* 2-atom Bi cluster on clean Ge(100), p(2×2) asymmetric-dimer reconstruction, putative global minimum, unreacted with the surface: rev-vdW-DF2 (remark: the same calculation in r2SCAN+rVV10 missed its lab check) per-atom atomization energy of the supported cluster, to free atoms and the bare surface 3.02 eV
* Ni_3 adsorbed on TMS-functionalized α-cristobalite SiO2(101) (2.4 O-TMS and 2.4 OH groups per nm²), putative global minimum, unreacted with the surface: rev-vdW-DF2 (remark: the same calculation in r2SCAN+rVV10 missed its lab check; an atom lies within the surface; rests on an intact structure that is metastable against reacting with the surface; the program warned about an electronic state) per-atom atomization energy of the supported cluster, to free atoms and the bare surface 2.46 eV